Computed values

We ran SevenNet-l3i5 (machine-learned potential) on the cadmium hafnium fluoride CdHfF₆ (#147) and found that its volume per atom is 17.9 Å³ per atom.
When CrGaBr₂F (#123) (spins alternating (001) planes) is calculated with GGA-PBEsol, the net spin moment is 0.00 Bohr magnetons per atom.
When the copper mercury titanium sulfide Cu₂HgTiS₄ (#121) (+2.25% uniaxial strain along [100]) is calculated with HSE, the calculated lowest direct bandgap is 1.465 eV, the mh* (harmonic average over directions) is 0.790 m_0, the elastic strain energy is 1.068 meV atom⁻¹ and the σ (uniaxial, tension positive) is 0.893 GPa.
We ran GGA-PBEsol on the cadmium mercury zinc telluride CdHgZn₂Te₄ (#6) (+2.4% biaxial strain in the (001) plane, other dimensions held) (remark: doubtful: the gap is so narrow that the bands may be crossed or inverted) and found that its calculated lowest direct bandgap is 0.139 eV.